Simulation summary

At the MACE-MPA-0 (machine-learned potential) level, InGa in Pm-3m, #221 shows an elastic constant C11 of 33.50 GPa, an elastic constant C12 of 37.49 GPa and an elastic constant C44 of 5.63 GPa.

As measured, La (Im-3m) has a C44 of 10 GPa (bcc, bcc phase, stabilised by temperature). According to DFT (PBEsol), lanthanum metal in Im-3m, #229 (remark: doubtful: the cell is unstable against strain in DFT) has an elastic constant C11 of -13.24 GPa, an elastic constant C12 of 49.13 GPa and an elastic constant C44 of 4.44 GPa.

Experimentally, Ni (Fm-3m) has a C11 of 244 GPa (fcc, single crystal), a C12 of 150 GPa (fcc, single crystal, 300 K), a C44 of 124.7 GPa (single crystal, 293 K, adiabatic), a Poisson's ratio of 0.31 (fcc, 298 K), a longitudinal speed of sound of 5.6 km/s (isotropic) and a transverse speed of sound of 2.99 km/s. According to DFT (PBE), nickel has an elastic constant C11 of 270.2 GPa, an elastic constant C12 of 153.6 GPa, an elastic constant C44 of 127.8 GPa, a VRH Poisson's ratio of 0.291, a longitudinal wave velocity of the polycrystalline aggregate of 5.992 km s⁻¹ and a S-wave velocity of the polycrystalline material of 3.251 km s⁻¹.

At the MACE-MPA-0 (machine-learned potential) level, AuAlSe2 in P-3m1, #164 shows an elastic constant C11 of 78.29 GPa, an elastic constant C12 of 70.66 GPa, an elastic constant C13 of 67.59 GPa, an elastic constant C33 of 115.5 GPa and an elastic constant C44 of -61.16 GPa.

At the PET-OMat-S (machine-learned potential) level, W2PtGe5 in P4/mmm, #123 shows an elastic constant C11 of 83.75 GPa, an elastic constant C12 of 162.3 GPa, an elastic constant C13 of 133.1 GPa, an elastic constant C33 of 153.4 GPa and an elastic constant C44 of 6.93 GPa.

According to PET-OMAD-S (machine-learned potential), AlB2-type calcium disilicide (remark: doubtful: the cell is unstable against strain in DFT) has an elastic constant C11 of 96.75 GPa, an elastic constant C12 of 98.94 GPa, an elastic constant C13 of 21.79 GPa, an elastic constant C33 of 97.06 GPa and an elastic constant C44 of 37.57 GPa.

According to MACE-MPA-0 (machine-learned potential), tin monocarbide in P63/mmc, #194 (in the unit cell of TiC) has an elastic constant C11 of 604.9 GPa, an elastic constant C12 of 619.9 GPa, an elastic constant C13 of 303.1 GPa, an elastic constant C33 of 714.6 GPa and an elastic constant C44 of 60.58 GPa.

According to PET-OMat-S (machine-learned potential), Au6GaSi2 in P-62m, #189 has an elastic constant C11 of 118.4 GPa, an elastic constant C12 of 119.7 GPa, an elastic constant C13 of 104.7 GPa, an elastic constant C33 of 136.3 GPa and an elastic constant C44 of 0.60 GPa.

At the PET-OMat-S (machine-learned potential) level, In2AgCu in P-6m2, #187 shows an elastic constant C11 of 77.34 GPa, an elastic constant C12 of 87.81 GPa, an elastic constant C13 of 24.70 GPa, an elastic constant C33 of 154.9 GPa and an elastic constant C44 of 16.96 GPa.

According to MACE-MPA-0 (machine-learned potential), Sr2TiRuO6 in I4/m has an elastic constant C11 of 236.1 GPa, an elastic constant C12 of 107.1 GPa, an elastic constant C13 of 117.5 GPa, an elastic constant C33 of 257.6 GPa and an elastic constant C44 of -150.1 GPa.

According to DFT-LDA, scandium(III) nitride in P63mc, #186 (in the unit cell of GaN) has an elastic constant C11 of 354.4 GPa, an elastic constant C12 of 314.4 GPa, an elastic constant C13 of 330.0 GPa, an elastic constant C33 of 259.7 GPa and an elastic constant C44 of 30.03 GPa.

At the PET-OMAD-S (machine-learned potential) level, MgAg2Au in Fm-3m, #225 shows an elastic constant C11 of 94.08 GPa, an elastic constant C12 of 106.0 GPa and an elastic constant C44 of 61.28 GPa.

According to PET-OMat-S (machine-learned potential), Li2SnWS6 in R3, #146 has an elastic constant C11 of -294.4 GPa, an elastic constant C12 of 381.4 GPa, an elastic constant C13 of 5.70 GPa, an elastic constant C33 of 23.79 GPa and an elastic constant C44 of -6.08 GPa.

At the DFT (PBE) level, LiAlO2 in R-3m (remark: doubtful: the cell is unstable against strain in DFT) shows an elastic constant C11 of 270.1 GPa, an elastic constant C12 of 73.15 GPa, an elastic constant C13 of 22.41 GPa, an elastic constant C33 of 403.7 GPa and an elastic constant C44 of -38.95 GPa.

According to PET-OMAD-S (machine-learned potential), K5TeCl3 in P-62m, #189 has an elastic constant C11 of 14.02 GPa, an elastic constant C12 of 15.43 GPa, an elastic constant C13 of 3.37 GPa, an elastic constant C33 of 15.22 GPa and an elastic constant C44 of -0.55 GPa.

At the CHGNet 0.3.0 (machine-learned potential) level, Ga4SbAs3 in P-43m, #215 shows an elastic constant C11 of 36.55 GPa, an elastic constant C12 of 30.92 GPa and an elastic constant C44 of -1.08 GPa.

According to MEAM (force field), Mn3Fe2Ni5 in P4/mmm, #123 has an elastic constant C11 of 100.2 GPa, an elastic constant C12 of 221.7 GPa, an elastic constant C13 of 152.5 GPa, an elastic constant C33 of 194.5 GPa and an elastic constant C44 of 89.78 GPa.

According to rev-vdW-DF2, carborundum in P-6m2, #187 (initially WC-type) (remark: doubtful: the cell is unstable against strain in DFT) has an elastic constant C11 of 435.8 GPa, an elastic constant C12 of 41.54 GPa, an elastic constant C13 of 63.27 GPa, an elastic constant C33 of 561.0 GPa and an elastic constant C44 of -30.54 GPa.

According to PET-MAD-S 1.6 (machine-learned potential), LuWAs3 in R-3c, #167 has an elastic constant C11 of 150.8 GPa, an elastic constant C12 of 173.8 GPa, an elastic constant C13 of 71.17 GPa, an elastic constant C33 of 130.5 GPa and an elastic constant C44 of 54.51 GPa.

According to PET-OMat-S (machine-learned potential), AuCuMn2As2 in P-4m2 has an elastic constant C11 of 85.21 GPa, an elastic constant C12 of 102.9 GPa, an elastic constant C13 of 60.25 GPa, an elastic constant C33 of 109.4 GPa and an elastic constant C44 of 7.87 GPa.

According to PET-OMAD-S (machine-learned potential), Ta4GeC3 in P-43m, #215 has an elastic constant C11 of 257.3 GPa, an elastic constant C12 of 148.2 GPa and an elastic constant C44 of -32.56 GPa.

According to SevenNet-l3i5 (machine-learned potential), RuIr in Pm-3m (remark: doubtful: the cell is unstable against strain in DFT) has an elastic constant C11 of 218.4 GPa, an elastic constant C12 of 297.6 GPa and an elastic constant C44 of 190.8 GPa.

At the PET-OMat-S (machine-learned potential) level, SnZnSSe in P3m1, #156 (remark: doubtful: the cell is unstable against strain in DFT) shows an elastic constant C11 of 55.36 GPa, an elastic constant C12 of 24.87 GPa, an elastic constant C13 of 18.31 GPa, an elastic constant C33 of 37.43 GPa and an elastic constant C44 of -11.59 GPa.

According to PET-OMat-S (machine-learned potential), YAlN2 in P3m1, #156 (in the unit cell of InAlN2) has an elastic constant C11 of 237.9 GPa, an elastic constant C12 of 126.2 GPa, an elastic constant C13 of 140.8 GPa, an elastic constant C33 of 274.6 GPa and an elastic constant C44 of -2.37 GPa.